* rubidium lithium silver chloride RbLi4Ag3Cl12 in Im-3, No. 204: HSE06 calculated band gap E_g 0.0 eV
* RbKSiS3 in C2/m: r2SCAN+rVV10 K quadrupolar coupling magnitude 1.62 MHz, highest-frequency K NQR line 0.909 MHz, Si-site V_zz -3.67 ×10²¹ V/m², EFG asymmetry parameter η at the Si site 0.75
* calcium yttrium scandium selenide Ca2YScSe4 in P2/m, No. 10: r2SCAN Y-site V_zz 0.23 ×10²¹ V/m², EFG asymmetry parameter η at the Y site 0.30, Sc-site V_zz -0.28 ×10²¹ V/m², EFG asymmetry parameter η at the Sc site 0.02, Sc quadrupolar coupling magnitude 1.50 MHz, highest-frequency Sc NQR line 0.320 MHz
* ScZrCS in P-3m1: r2SCAN Zr quadrupolar coupling magnitude 0.817 MHz, highest-frequency Zr NQR line 0.245 MHz, S-site V_zz 2.11 ×10²¹ V/m², EFG asymmetry parameter η at the S site 0.00, S quadrupolar coupling magnitude 3.54 MHz, highest-frequency S NQR line 1.77 MHz
* silver indium aluminum telluride AgIn4AlTe8 in P-42m, No. 111: r2SCAN+rVV10 electron density-of-states effective mass 0.19 m₀, effective density of states in the conduction band at 300 K 2e+18 cm^-3, splitting between the lowest and second-lowest conduction bands 0.00 eV, hole effective mass m_p* 0.98 m₀, density of states effective mass of holes 4.4 m₀, valence-band effective DOS at 300 K 2.3e+20 cm^-3
* Pd-Cu-In compound Pd4Cu3In in P4/mmm, No. 123: r2SCAN calculated band gap E_g 0.0 eV
* yttrium magnesium indium telluride Y3MgIn3Te8 in R-3m, No. 166: r2SCAN+rVV10 Y 4d orbital occupancy per atom 1.9, In 5s orbital occupancy per atom 1.6, DOS-weighted average of E − E_F over occupied In 5s states -3.77 eV, In 5p orbital occupancy per atom 1.4, Te 5s orbital occupancy per atom 1.7, DOS-weighted average of E − E_F over occupied Te 5s states -10.89 eV
* indium sulfide In2S3 in Cc, No. 9: HSE06 calculated band gap E_g 2.1 eV [experimental value: In2S3 (β, I41/amd): band gap = 2.0 eV]
* FrCrBr3 in C2/m: r2SCAN+U+rVV10 electron effective mass along a 1.9 m₀, m_e* along b 2.3 m₀
* Sr2PtBr in P21/m: r2SCAN+rVV10 Sr 4d partial density of states at the Fermi level per eV per Sr atom 0.43, Pt 5d partial density of states at the Fermi level per eV per Pt atom 0.091, Br 4p partial density of states at the Fermi level per eV per Br atom 0.043
* Dy4Te3S4 in C2/m: r2SCAN+rVV10 shear modulus G 28.5 GPa, modulus of elasticity in tension 73.6 GPa, Poisson's coefficient ν 0.29, volumetric mass density 6.43 g/cm3, bulk modulus 58.4 GPa, universal anisotropy 0.59
* barium calcium aluminum silicide Ba2Ca3Al5Si5 in P-6m2, No. 187: r2SCAN reflectivity (450 nm) 37 %, reflectivity (550 nm) 41 %, reflectivity (633 nm) 36 %, reflectivity (650 nm) 36 %
* C22H18Cl2N2Pd in P-1: r2SCAN+rVV10 CBM effective mass 28.00 m₀
* Nb-Sn compound NbSn in P213, No. 198: r2SCAN imaginary part of the interband dielectric function at 0.5 eV 52, imaginary part of the interband dielectric function at 0.75 eV 32, imaginary part of the interband dielectric function at 1 eV 28, imaginary part of the interband dielectric function at 1.25 eV 24, imaginary part of the interband dielectric function at 1.5 eV 23, imaginary part of the interband dielectric function at 2 eV 17
* AuGe13Si17P in P1, No. 1: r2SCAN avg. Bader charge (Au) -0.87 e, avg. Bader charge (Ge) -0.15 e, avg. Bader charge (Si) 0.21 e, avg. Bader charge (P) -0.81 e
* arsenopyrite-type RhP2: r2SCAN volume per atom 15 Å³ per atom
* Sc6Ge2BiSe3 in C2/m, No. 12: r2SCAN free-carrier plasma energy without interband screening 2.98 eV, minimum unscreened plasma energy over polarizations 2.80 eV, lowest plasmon energy ħω_pl 17.02 eV, solar energy absorption of an opaque layer 58 %, luminous transmittance T_lum for a 10 nm thin film 34 %, hyperbolic window width 0.00 eV
* Rh-Cu-Ga compound Rh3CuGa2 in P-3m1, No. 164: r2SCAN optical dielectric constant (real part, 633 nm) 0.36, imaginary dielectric function ε_2(633 nm) 17
* CaMn3O5 in P21/m: r2SCAN+U elastic stiffness constant C46 -5.8 GPa
* francium lithium americium bromide Fr2LiAmBr6 in Fm-3m, No. 225: r2SCAN+rVV10 Am-site μ_spin magnitude (incl. SOC) 5.64 μB, total spin magnetization with SOC 5.84 μB per formula unit
* Pr4Si3S12 in R3c, No. 161: r2SCAN shifted to the HSE06 gap long-wavelength index of refraction 2.46, ε_∞ 6.06, optical constant n at 589 nm 2.59, long-wavelength refractive-index anisotropy 0.009, birefringence at a wavelength of 589 nm 0.008, Abbe no. 15
* sodium magnesium chromium fluoride Na2MgCrF7 in Imma, No. 74: r2SCAN+U d_NN(Cr–F) 1.91 Å, d_NN(Mg–F) 1.92 Å, d_NN(Na–F) 2.21 Å
* C13H10F3N3O2 in P-1, No. 2: r2SCAN+rVV10 distance between nearest carbon atoms 1.37 Å
* magnesium cadmium oxide Mg5CdO6 in C2/m, No. 12: r2SCAN avg. Bader charge (Mg) 1.75 e, avg. Bader charge (Cd) 1.20 e, avg. Bader charge (O) -1.66 e